(11-20)-oriented Au<sub>2</sub>SbSn surface [R-3m, #166], 6.1 Å film; r2SCAN+SOC; density of states within about 0.2 eV of the Fermi level: 0.495 states/eV per atom
F<sub>3</sub>InO<sub>3</sub>Tl<sub>2</sub>W [R3, #146]; hybrid DFT (HSE06); volume: 19.6 Å³ per atom
LiSn3BiTe5, (11-20) film, about 9 Å thick (on the ordered crystal's own axes); DFT-PBEsol; lattice constant a: 7.626 Å; lattice constant b: 18.21 Å; mean distance to the nearest neighbour: 2.889 Å; height between the outermost atoms: 6.915 Å
(010)-oriented orthorhombic TmSeO3Cl surface [No. 62], 6.9 Å film; DFT-PBEsol; magnetic moment: 0.33 μB per atom
ThZn4 [I4/mmm], Mg substituting for Zn (4-fold site), 1 in 20; r2SCAN+SOC; density of states within about 0.4 eV of the Fermi level: 0.507 states/eV per atom
wolframite-type GaO<sub>4</sub>Ta [P2/c, #13], Bi<sub>Ta</sub>, 1 in 8; DFT-PBEsol; substitution energy: 7.51 eV
(001)-oriented Ga<sub>4</sub>Mg<sub>2</sub>Y surface [C2/c, #15], 11.5 Å film; hybrid DFT (HSE06) (remark: doubtful: it includes the strain energy of another functional's geometry); surface energy: 0.94 J/m²
Zr2Ti2C3 [C2/m], (001) surface, 10.5 Å film; DFT (r2SCAN); density of states within about 0.2 eV of the Fermi level: 0.657 states/eV per atom